DFT results

1. Mg4VN4 (P-43m), spins alternating (110) planes: GGA-PBEsol (remark: doubtful) density of electronic states g(E) within roughly 0.4 eV on either side of the Fermi level 0.349 states/eV per atom
2. Ta6NbC7 (R-3m): GGA-PBEsol density of electronic states g(E) within roughly 0.4 eV on either side of the Fermi level 0.313 states/eV per atom
3. Ti2Nb3VN6 (Cm, no. 8), -1% biaxial strain in the (001) plane: r²SCAN density of electronic states g(E) within roughly 0.4 eV on either side of the Fermi level 0.434 states/eV per atom
4. Ti4Nb4C5 (Cm, no. 8): GGA-PBE density of electronic states g(E) within roughly 0.4 eV on either side of the Fermi level 0.473 states/eV per atom
5. Ta2NbVGe2 (P3m1, no. 156): rev-vdW-DF2 density of electronic states g(E) within roughly 0.4 eV on either side of the Fermi level 0.635 states/eV per atom
6. Pd6Ge2Si (P-62c): GGA-PBE density of electronic states g(E) within roughly 0.4 eV on either side of the Fermi level 0.237 states/eV per atom, energy measured from that of the P-62m ordering with an unlike-pair fraction of 50% 31.82 meV atom⁻¹
7. SrCa3Si8 (C222, no. 21), -3.6% uniaxial strain along [010]: GGA-PBEsol density of electronic states g(E) within roughly 0.4 eV on either side of the Fermi level 0.295 states/eV per atom, applied uniaxial stress (σ > 0 for tension) -5.443 GPa
8. Ta3Nb5N8 (P3m1, no. 156): r²SCAN density of electronic states g(E) within roughly 0.4 eV on either side of the Fermi level 0.077 states/eV per atom